Q: What does MACE-MPA-0 (machine-learned potential) give for a (010)-oriented surface of lautite (CuAsS) (Pnma, no. 62) (7.5 Å thin film)?
A: The surface energy is 0.28 J/m2.

Task: estimate the DFT (PBEsol) result for a (010)-oriented orthorhombic In2AlP2Sb surface (Imm2, no. 44) (4.2 Å thin film).
Answer: surface energy 0.54 J/m2

Q: What does DFT (PBEsol) give for a (11-20)-oriented wurtzite MgSe surface (P63mc, no. 186) (6.3 Å thin film)?
A: The surface energy is 0.50 J/m2.

Q: What does DFT (PBEsol) give for a (010)-oriented monoclinic ordered Hf0.5Ti0.5O2 surface (P21/m, no. 11) (3.8 Å thin film)?
A: The surface energy is 0.51 J/m2.